According to HSE06 on r2SCAN geometries, an O atom (bonded to 2 In and 1 Zn; 2.24 Å from the defect) at interstitial H (charge -1; as a hydroxyl; nearest metals In at 2.5 Å, In at 2.7 Å, Zn at 2.7 Å, In at 2.7 Å and In at 2.9 Å) in InGaZnO₄ in a low-density amorphous state at 5.53 g/cm³ (remark: such values missed their lab check; a learned potential made the glass; metals trap two of the electrons, and in HSE06 such forms are almost never as stable as charge +1; includes a lasting rearrangement of the glass) has a C_Q (e²qQ/h) of ¹⁷O of 4.97 MHz.